Computed values

crystal & space group & theory & formation enthalpy [eV atom⁻¹] \\
\hline
tetragonal CHf$_2$ & P4$_2$/mnm, no. 136 & r²SCAN & -0.7 \\